{"formula": "Ag5Al3", "sg": "Cm", "case": "neutral Al vacancy (next to 8 Ag and 4 Al), 32-atom cell, Ag-rich", "xc": "SG4", "remark": "doubtful: it includes the strain energy of another functional's geometry", "energy of formation [eV]": 0.86}
{"formula": "ScAg8Zn4", "sg": "C2/m", "case": "neutral Ag vacancy (12-fold site), 26-atom cell, from the pure elements", "xc": "r²SCAN+rVV10+SOC", "remark": "doubtful: it includes the strain energy of another functional's geometry", "energy of formation [eV]": 0.97}
{"formula": "ordered Ta0.5Nb0.5W", "sg": "Fm-3m, #225", "case": "neutral antisite tungsten on the tantalum sublattice (WTa), 32-atom cell, from the pure elements", "xc": "BEEF-vdW", "remark": "doubtful: it includes the strain energy of another functional's geometry", "energy of formation [eV]": -0.15}
{"formula": "PtFeZr2Sb2", "sg": "I-42d, #122", "case": "neutral interstitial iron (Fe_i), 24-atom cell, from the pure elements", "xc": "LDA", "remark": "doubtful: it includes the strain energy of another functional's geometry", "energy of formation [eV]": 1.67}
{"formula": "Cd3Mg3S4Te2", "sg": "Cm, #8", "case": "neutral interstitial magnesium (Mg_i), 36-atom cell, from the pure elements", "xc": "PBEsol", "remark": "doubtful: a label or description may not fit the structure that was computed", "energy of formation [eV]": 0.77}
{"formula": "Pd2ZrSr", "sg": "P4/mmm, #123", "case": "neutral vacant palladium site (VPd), 32-atom cell, from the pure elements", "xc": "r2SCAN", "energy of formation [eV]": 2.03}
{"formula": "PdLa3", "sg": "Cmcm, #63", "case": "neutral vacant palladium site (VPd), 24-atom cell, Pd-rich", "xc": "HSE06", "remark": "doubtful: it includes the strain energy of another functional's geometry", "energy of formation [eV]": 2.19}
{"formula": "HgZn5S4Te2", "sg": "R3", "case": "neutral Zn vacancy (site 1 of 3), 24-atom cell, from the pure elements", "xc": "r2SCAN", "energy of formation [eV]": 3.14}
{"formula": "ZnRh3Ca2", "sg": "R-3m, #166", "case": "neutral antisite rhodium on the zinc sublattice (RhZn), 24-atom cell, from the pure elements", "xc": "PET-OMAD-S (machine-learned potential)", "energy of formation [eV]": 0.16}
{"formula": "U2AsN2", "sg": "P-3m1", "case": "neutral N vacancy, 30-atom cell, from the pure elements", "xc": "PET-OMat-S (machine-learned potential)", "energy of formation [eV]": 3.58}
{"formula": "Sr2CuP2O8", "sg": "C2/m", "case": "neutral O interstitial, 26-atom cell, from the pure elements", "xc": "r2SCAN", "remark": "not the ground state", "energy of formation [eV]": 1.74}
{"formula": "TiNbVSn", "sg": "F-43m", "case": "neutral Nb-on-Ti antisite, 32-atom cell, from the pure elements", "xc": "BEEF-vdW", "remark": "doubtful: it includes the strain energy of another functional's geometry", "energy of formation [eV]": 0.74}
{"formula": "Sn2Pb3SSe4", "sg": "I4/mmm, #139", "case": "neutral vacant lead site (VPb) (next to 4 S and 2 Se), 30-atom cell, from the pure elements", "xc": "r2SCAN", "remark": "doubtful", "energy of formation [eV]": 1.75}
{"formula": "Ti2Si", "sg": "P31m", "case": "neutral H interstitial, 27-atom cell, Si-rich", "xc": "PET-OMat-S (machine-learned potential)", "energy of formation [eV]": -0.39}
{"formula": "GaPdCoTi", "sg": "I-4m2, #119", "case": "neutral antisite titanium on the palladium sublattice (TiPd), 32-atom cell, from the pure elements", "xc": "HSE06", "remark": "doubtful: it includes the strain energy of another functional's geometry", "energy of formation [eV]": 1.72}
{"formula": "HgZn3Te4", "sg": "Pm", "case": "neutral Te vacancy (site 4 of 4), 32-atom cell, from the pure elements", "xc": "r²SCAN+SOC", "remark": "doubtful: it includes the strain energy of another functional's geometry", "energy of formation [eV]": 1.73}
{"formula": "GaMg2Ba2", "sg": "C2/c, #15", "case": "neutral antisite gallium on the magnesium sublattice (GaMg), 40-atom cell, from the pure elements", "xc": "r²SCAN+SOC", "remark": "doubtful: it includes the strain energy of another functional's geometry", "energy of formation [eV]": -0.69}
{"formula": "CsSrF3 (cesium strontium fluoride)", "sg": "P4/mbm, #127", "case": "neutral vacant fluorine site (VF) (2-fold site), 30-atom cell, from the pure elements", "xc": "SevenNet-l3i5 (machine-learned potential)", "energy of formation [eV]": 4.79}
{"formula": "InAlO2", "sg": "R-3m", "case": "neutral Al vacancy, 28-atom cell, from the pure elements", "xc": "PBEsol", "energy of formation [eV]": 10.51}
{"formula": "Al8Fe4Zr", "sg": "I4/mmm, #139", "case": "neutral vacant aluminum site (VAl) (14-fold site), 26-atom cell, from the pure elements", "xc": "PBEsol", "energy of formation [eV]": 2.60}
{"formula": "AlZr4Ge7", "sg": "C2, #5", "case": "neutral antisite aluminum on the germanium sublattice (AlGe) (site 2 of 5), 48-atom cell, from the pure elements", "xc": "HSE06", "remark": "doubtful: it includes the strain energy of another functional's geometry", "energy of formation [eV]": -0.10}
{"formula": "YPt4GaAl2", "sg": "R-3m", "case": "neutral Ga vacancy, 32-atom cell, from the pure elements", "xc": "SevenNet-0 (machine-learned potential)", "energy of formation [eV]": 0.96}
{"formula": "Sn3TiS6Se2", "sg": "P3m1, #156", "case": "neutral vacant tin site (VSn) (site 3 of 3), 36-atom cell, from the pure elements", "xc": "PET-OMat-S+D3(BJ) (machine-learned potential)", "energy of formation [eV]": 4.20}
{"formula": "ordered Sn0.5Ge0.5O2", "sg": "C2/m, #12", "case": "neutral interstitial germanium (Ge_i), 36-atom cell, from the pure elements", "xc": "r2SCAN", "energy of formation [eV]": -0.18}
{"formula": "Mo4NbTa2Ti", "sg": "R-3m, #166", "case": "neutral vacant niobium site (VNb), 32-atom cell, from the pure elements", "xc": "HSE06", "remark": "doubtful: it includes the strain energy of another functional's geometry", "energy of formation [eV]": 4.55}
{"formula": "FeRb2I4", "sg": "P2_1, #4", "case": "neutral vacant iodine site (VI) (site 3 of 4), 28-atom cell, from the pure elements", "xc": "r2SCAN", "energy of formation [eV]": 2.50}
{"formula": "CaPt3P", "sg": "Pm", "case": "neutral Pt vacancy (9-fold site), 30-atom cell, from the pure elements", "xc": "r2SCAN", "energy of formation [eV]": 1.21}
{"formula": "ScTe3", "case": "neutral vacant scandium site (VSc) in a sheet, 32-atom cell, Sc-rich", "xc": "mBEEF", "remark": "doubtful: it includes the strain energy of another functional's geometry", "energy of formation [eV]": 4.73}
{"formula": "HfTaNi6", "sg": "P-6m2", "case": "neutral Ni vacancy (site 2 of 2), 24-atom cell, from the pure elements", "xc": "MACE-MPA-0 (machine-learned potential)", "energy of formation [eV]": 1.73}
{"formula": "Pt2YLa2", "sg": "P4/mbm, #127", "case": "neutral vacant yttrium site (VY), 30-atom cell, from the pure elements", "xc": "MACE-MPA-0 (machine-learned potential)", "energy of formation [eV]": 1.16}
{"formula": "Zn2Cd4S3Te3", "sg": "P1, #1", "case": "neutral vacant cadmium site (VCd) (site 2 of 4), 24-atom cell, from the pure elements", "xc": "r2SCAN", "energy of formation [eV]": 2.66}
{"formula": "LiK2Sb", "sg": "Cmcm, #63", "case": "neutral vacant lithium site (VLi), 32-atom cell, from the pure elements", "xc": "HSE06", "remark": "doubtful: it includes the strain energy of another functional's geometry", "energy of formation [eV]": 1.73}